At the DFT (LDA) level, Ca4CuO5 (I4/m, #87) (at the lattice parameters of Ca4AgO5) shows a density of states within about 0.2 eV of the Fermi level of 0.643 states/eV per atom and a largest spin moment on one atom of 0.000 μB.